optB88-vdW//rev-vdW-DF2 run on NH2NH on Ir(211) with 1.6 hfac nm⁻² preadsorbed, 1.82 nm² cell, hfac: hexafluoroacetylacetonate (remark: the same calculation in rev-vdW-DF2 missed its lab check on clean surfaces) finished: reaction energy of formation from gaseous NH3 and gaseous H2 = -0.08 eV